First-principles data

compound & symmetry & system & method & remark & result \\
\hline
AgPdMn2As2 & P-4m2, #115 & - & PBE & not the ground state & density of states within about 0.2 eV of the Fermi level 0.528 states/eV per atom; spin polarisation near the Fermi level -30.03 %; largest spin moment on one atom 4.165 μB \\
Ag2CuAl2 (010) & Immm, #71 & t_film = 5.9 Å & PBE & - & density of states within about 0.2 eV of the Fermi level 0.460 states/eV per atom \\
CoNi2Al3 (010) & Cmmm, #65 & t_film = 12.3 Å & PBE & - & density of states within about 0.2 eV of the Fermi level 0.574 states/eV per atom; largest spin moment on one atom 0.000 μB \\
BaCoFeAs2 & I-4m2, #119 & - & PBEsol & - & density of states within about 0.2 eV of the Fermi level 0.555 states/eV per atom \\
Ga2NAs (11-20) & R3m, #160 & t_film = 5.4 Å & PBEsol & - & density of states within about 0.2 eV of the Fermi level 0.422 states/eV per atom \\
ZrLiSiAs (100) & P4/nmm, #129 & t_film = 5.4 Å & PBE & - & density of states within about 0.2 eV of the Fermi level 0.539 states/eV per atom \\
HfTaS2Se2 & P2/m, #10 & - & PBE+D3(BJ) & - & density of states within about 0.2 eV of the Fermi level 0.339 states/eV per atom \\
LuNi4P2 & P42/mnm & (001) surface, 8.9 Å film & PBEsol & - & density of states within about 0.2 eV of the Fermi level 0.734 states/eV per atom \\
α-ZrSi & Pnma & (001) surface, 10.6 Å film & LDA (VWN) & - & density of states within about 0.2 eV of the Fermi level 0.715 states/eV per atom \\
silver (111) & - & t_film = 11.7 Å & PBEsol & - & density of states within about 0.2 eV of the Fermi level 0.277 states/eV per atom \\
Pt2GeSi & - & (100) film, about 8 Å thick ({110} on the underlying tetragonal axes), with Ta for the outermost Ge & PBE & - & density of states within about 0.2 eV of the Fermi level 0.441 states/eV per atom \\
hcp Co & P63/mmc & (0001) surface, 13.9 Å film & PBE & - & density of states within about 0.2 eV of the Fermi level 0.840 states/eV per atom; spin polarisation near the Fermi level -63.10 %; largest spin moment on one atom 1.761 μB \\
Ba2IrO4 & I4/mmm, #139 & - & optB88-vdW & - & density of states within about 0.2 eV of the Fermi level 0.470 states/eV per atom \\
gold & - & (111) thin film, ~12 Å thick, outermost Au replaced by Ni & WC & - & density of states within about 0.2 eV of the Fermi level 1.535 states/eV per atom; spin polarisation near the Fermi level -77.31 %; largest spin moment on one atom 0.708 μB \\
CuBiOTe (100) & P4/nmm, #129 & t_film = 4.0 Å & PBE+rVV10L & doubtful & density of states within about 0.2 eV of the Fermi level 0.123 states/eV per atom \\
Be & P63/mmc & (11-20) surface, 6.8 Å film & PBEsol & - & density of states within about 0.2 eV of the Fermi level 0.117 states/eV per atom \\
PtCdAl2 & P-3m1, #164 & - & PBEsol & - & density of states within about 0.2 eV of the Fermi level 0.515 states/eV per atom; mean Fermi velocity 7.369 10⁵ m/s \\
IrCuAl2 (10-10) & P6_3mc, #186 & t_film = 10.8 Å & PBE & - & density of states within about 0.2 eV of the Fermi level 0.336 states/eV per atom \\
rocksalt lanthanum monotelluride (110) & - & t_film = 13.6 Å & PBEsol & doubtful & density of states within about 0.2 eV of the Fermi level 0.675 states/eV per atom \\
Si2CGe & Pmn2_1, #31 & - & PBEsol & - & density of states within about 0.2 eV of the Fermi level 0.173 states/eV per atom \\
orthorhombic platinum silicide (010) & - & t_film = 7.3 Å & PBE & - & density of states within about 0.2 eV of the Fermi level 0.385 states/eV per atom \\
CuSn4 (110) & Ccce, #68 & t_film = 5.6 Å & r2SCAN+SOC & doubtful & density of states within about 0.2 eV of the Fermi level 0.373 states/eV per atom \\
Au2PbP2 & Cmcm & (110) surface, 12.7 Å film & PBE & doubtful & density of states within about 0.2 eV of the Fermi level 0.319 states/eV per atom \\
WMoSi4 & - & (010) thin film, approximately 8 Å in thickness, {001}-oriented in the parent tetragonal frame, aluminum in place of the outermost silicon & PW91 & doubtful & density of states within about 0.2 eV of the Fermi level 0.764 states/eV per atom \\